compound	symmetry	system	functional	result
Zr3PbO	Cmcm	-	r2SCAN	states at the Fermi level 0.71 per eV per atom
MgMnS₂	No. 160	-	r²SCAN shifted to the HSE06 gap	onset of direct absorption at 1 per μm 3.92 eV; calculated onset above band gap 0.30 eV; onset of direct absorption at 10 per μm 4.25 eV; direct absorption at 589 nm 0.00 per μm; efficiency of an ideal solar cell 0.5 μm thick by direct absorption 0.1 %
Pt₁₂AuSb₃	No. 123	-	r2SCAN	states at the Fermi level 0.40 per eV per atom
RuAgSn₄	No. 140	99Ru Mössbauer spectrum	r2SCAN	isomer shift against Ru metal (Ru) -0.68 mm/s; quadrupole coupling (Ru) 0.11 mm/s; field gradient Vzz (Ru) 1.38 ×10²¹ V/m²; field gradient's asymmetry (Ru) 0.00
C₆H₉KO₈	No. 4	-	r²SCAN+rVV10	elastic constant (C44) 16.2 GPa; elastic constant (C55) 16.5 GPa; elastic constant (C66) 14.1 GPa; elastic constant (C15) 9.8 GPa; elastic constant (C25) -2.2 GPa; elastic constant (C35) 7.4 GPa
ScSnF7	P21	-	r2SCAN	electrons per atom (filled shells, F 2p) 5.6; band centre from the valence band top (filled shells, F 2p) -1.78 eV
SrPt₅Au₇	No. 44	-	r2SCAN	colour CIELAB (L*) 79; colour CIELAB (a*) 1; colour CIELAB (b*) 5; colour CIELAB (C*) 5
NdCu₉Sn₄	No. 140	-	r2SCAN	field gradient Vzz (Sn) 11.2 ×10²¹ V/m²; field gradient's asymmetry (Sn) 0.47